First-principles data

r²SCAN+D3(BJ)-ATM run on Rb2BiSbO4 (space group C2) (remark: doubtful: it includes the strain energy of another functional's geometry) finished: energy of mixing from RbSbO2 and RbBiO2 in the C2/c structure = -0.219 meV/atom